Q: What does r²SCAN+rVV10 shifted to the HSE06 gap give for triclinic C24H32N6NiO12 (space group P-1)?
A: The onset of direct absorption at 1 per μm is 4.85 eV, the calculated onset above band gap is 0.70 eV, the onset of direct absorption at 10 per μm is 4.90 eV, the direct absorption at 589 nm is 0.00 per μm and the efficiency of an ideal solar cell 0.5 μm thick by direct absorption is 0.0 %.

Task: estimate the r²SCAN+rVV10 shifted to the HSE06 gap result for orthorhombic LiRb2CsBr4 (space group Cmcm).
Answer: onset of direct absorption at 1 per μm 5.52 eV, calculated onset above band gap 0.12 eV, onset of direct absorption at 10 per μm 6.36 eV, direct absorption at 589 nm 0.00 per μm and efficiency of an ideal solar cell 0.5 μm thick by direct absorption 0.0 %